Calculated properties

| compound | symmetry | case | functional | HSE06-D4 adsorption energy of CO [eV] |
|---|---|---|---|---|
| Ag2ZnSnTe4 (100) surface | I-4, tetragonal | - | the study of adsorption in HSE06+D4 (starting from r²SCAN's structures) | -0.48 |
| Bi2SeS2 (0001) surface | R-3m, rhombohedral | - | the study of adsorption in HSE06+D4 (starting from r²SCAN+rVV10's structures) | -0.11 |
| molybdenum(III) chloride (0001) surface | P-31c, trigonal | - | the study of adsorption in HSE06+D4 (starting from r²SCAN's structures) | -0.09 |
| Pt2Ga | Pmma | (610) surface | the study of adsorption in HSE06+D4 (starting from r²SCAN's structures) | -2.10 |